Computed values

With HSE, we obtain for Ge substituting for As in Ni5SiAs [P4/mmm] (1 in 4) a density of states within about 0.4 eV of the Fermi energy of 0.315 states/eV per atom. Calculations on Ti6CrGa5 [Immm] with GGA-PBEsol yield a density of states within about 0.4 eV of the Fermi energy of 0.791 states/eV per atom, a Voigt–Reuss–Hill shear modulus of 61.27 GPa, a Young's modulus E in the Hill approximation of 159.7 GPa, a VRH Poisson's ratio of 0.303, a polycrystalline longitudinal sound velocity of 5.823 km/s and a transverse elastic wave velocity in the polycrystal of 3.093 km/s.